Simulation summary

| formula | space group | system | theory | E(ε) − E(0) [meV atom⁻¹] | average in-plane normal stress (+ tensile, − compressive) [GPa] |
|---|---|---|---|---|---|
| ZnO | F-43m | +1.6% biaxial strain in the (110) plane, other dimensions held | PBEsol | 4.515 | 4.960 |
| Ti-Pd-Al compound TiPdAl | P6$_3$/mmc, No. 194 | +1% biaxial strain parallel to (0001) | EAM (force field) | 2.018 | 1.895 |